Simulation summary

Within r²SCAN, AlMgCa [P6̄2m] is found to have an a-axis lattice constant of 7.872 Å, a cell parameter along the c axis of 4.317 Å, a density of 1.964 g cm⁻³, a mean NN distance of 3.030 Å and a minimum interatomic distance of 2.897 Å.

The (010) surface of CuScBaTe₃ [P2₁/m] (thickness t = 8.5 Å) was studied in HSE06, where its calculated bandgap equals 2.1 eV.